Compound & Symmetry & System & Functional & Remark & Result \\
\hline
ThTi2O6 & C2/c & - & DFT (r2SCAN) & - & d$_{NN}$(Ti–O) 1.86 Å; d$_{NN}$(Th–O) 2.32 Å \\
arsenic triselenide & P$\bar{3}$m1 & holes & r2SCAN + spin-orbit coupling & The undoped crystal's own electrons and holes change the coefficient by 10 μV/K or more up to 10¹⁸ per cm³ at 600 K and up to 10¹⁹ at 900 K, and the second set's often at heavier doping and lower temperature too. Those values, of which some even have their sign reversed, hang on the gap, and on giving electrons and holes the same relaxation time. r2SCAN usually makes a gap too narrow. HSE06 gives these bands a gap of 0.83 eV & thermoelectric power (TEP) at 300 K with doping of 1e+18 per cubic centimetre 585 uV/K; thermoelectric power (TEP) at 300 K with doping of 1e+19 per cubic centimetre 388 uV/K; thermoelectric power (TEP) at 300 K with doping of 1e+20 per cubic centimetre 201 uV/K; thermoelectric power (TEP) at 300 K with doping of 1e+21 per cubic centimetre 72 uV/K \\
TmBi$_2$O$_4$Br & P4/mmm & - & r2SCAN + spin-orbit coupling & - & intrinsic conductivity normalised by the relaxation time τ at 900 K 0.00022 ×10¹⁸ per Ω m s \\
Cu$_3$TaTe$_2$Se$_2$ & Cmm2 & - & r2SCAN+rVV10 and r2SCAN & - & highest thickness-shear piezoelectric coupling K² 1.0 %; maximum clamped-film piezoelectric constant e$_{31}$,f 0.16 C m⁻²; max. energy harvesting FoM 0.37 GPa \\
Mg$_4$P$_6$N$_{12}$Se & I$\bar{4}$3m & holes & r2SCAN + spin-orbit coupling & The holes are so heavy that they may hop rather than move in bands, which the calculation assumes & thermoelectric power (TEP) at 300 K with doping of 1e+18 per cubic centimetre 802 uV/K; thermoelectric power (TEP) at 300 K with doping of 1e+19 per cubic centimetre 603 uV/K; thermoelectric power (TEP) at 300 K with doping of 1e+20 per cubic centimetre 406 uV/K; thermoelectric power (TEP) at 300 K with doping of 1e+21 per cubic centimetre 218 uV/K \\
orthorhombic inverse perovskite Ca$_3$SiO & Pnma & at T = 300 K & DFT (r2SCAN) & - & 100 × F$_{cubic}$/F$_{harmonic}$ at classical thermal displacements 14; four-phonon scattering as a percentage of all scattering of heat-carrying phonons 16; off-diagonal contribution to lattice thermal conductivity in percent 15 \\
Zn$_2$TeO$_5$ & C2/c & at T = 600 K & DFT (r2SCAN) & - & κ$_L$ ∥ a (within one 100 nm grain) 1.7 W m⁻¹ K⁻¹; intragrain lattice thermal conductivity along b for a grain size of 100 nm 1.5 W m⁻¹ K⁻¹; lattice contribution to the thermal conductivity along c within one grain of size 100 nm 2.2 W m⁻¹ K⁻¹ \\
Ag$_4$(SO$_4$)Te & P2$_1$3 & - & r2SCAN + spin-orbit coupling & The undoped crystal's own electrons and holes change the coefficient by 10 μV/K or more up to 10¹⁸ per cm³ at 900 K, and the second set's often at heavier doping and lower temperature too. Those values hang on the gap, and on giving electrons and holes the same relaxation time. r2SCAN usually makes a gap too narrow. HSE06 gives these bands a gap of 1.73 eV; The holes are so heavy that they may hop rather than move in bands, which the calculation assumes & thermoelectric power of the undoped crystal at 900 K with density-of-states scattering -631 uV/K \\